YAc3Te6 in P21/m / r²SCAN+rVV10 / energy of formation -1.86 eV/atom
beryllium molybdenum nitride (BeMoN₂) in R3m, No. 160 / hybrid DFT (HSE06) / computed band gap 1.75 eV
Sc-Mn-Al compound ScMn₄Al₈ in I4/mmm, No. 139 / DFT (r2SCAN) / energy of formation -0.27 eV/atom
Li4HgS3 in C2/m / DFT (r2SCAN) / energy of formation -1.17 eV/atom
Cl₂EuF₂Sr in P4mm, No. 99 / DFT (r2SCAN) / density 4.92 g/cm³ / energy above competing phases 0 meV/atom / cohesive energy 4.94 eV/atom
MnCuSb in F-43m / DFT (r2SCAN) / density 7.08 g/cm³ / energy above competing phases 28 meV/atom / cohesive energy 3.35 eV/atom / states at Fermi level 0.07 per eV per atom
potassium nickel selenide (K₂Ni₃Se₄) in Fmmm, No. 69 / DFT (r2SCAN) / volume 23.4 Å³/atom
W3CoB4 in Pmm2 / DFT (r2SCAN) / density 13.89 g/cm³ / energy above competing phases 78 meV/atom / cohesive energy 6.99 eV/atom / states at Fermi level 0.34 per eV per atom